MgZr₂ (R3̄m) (r2SCAN structure) was studied in LAK, where its average carrier speed at the Fermi level equals 5.23 ×10⁵ m/s.
Within transition-state theory on RPBE//r²SCAN+rVV10, the reaction BH3(g) → BH2* + H* (dissociative adsorption; BH2 goes to the Ge atom and H to the Sn atom) at neighbouring atoms of two dimers in one row (bare Ge and bare Sn) on 2×1-reconstructed clean Ge(001) (2.56 nm² cell) (remark: r2SCAN+rVV10 missed its lab check on barriers; a higher saddle may lie on the way) is found to have a lg(r/s⁻¹) per free surface site, gas → TS, 1 Torr, 300 °C of 1.1, a lg(r/s⁻¹) per free surface site, gas → TS, 1 Torr, 400 °C of 1.3, a lg(r/s⁻¹) per free surface site, gas → TS, 1 Torr, 500 °C of 1.5, a base-10 logarithm of the rate constant (s⁻¹) at 300 °C, with the adsorbed state as the initial state of 4.8, a base-10 logarithm of the rate constant (s⁻¹) at 400 °C, with the adsorbed state as the initial state of 6.1 and a base-10 logarithm of the rate constant (s⁻¹) at 500 °C, with the adsorbed state as the initial state of 7.0.